Computed values

LDA run on calcium hafnium oxide (CaHfO3) in R-3, rhombohedral, (11-20) facet, 5.5 Å film (remark: doubtful: it includes the strain energy of another functional's geometry) finished: surface formation energy = 1.4 J m-2
HSE06 run on ZrNb2N (100) in P4/nmm, tetragonal, 4.9 Å film finished: computed band gap Eg = 0.0 eV
vdW-DF2 run on InGaSSe2 in R3m, rhombohedral finished: bulk modulus = 27 GPa
PBEsol run on InGa2P3 in Pmn21, orthorhombic, C(P) (next to 1 Ga and 3 In), 1 in 12 finished: substitutional energy = 2.8 eV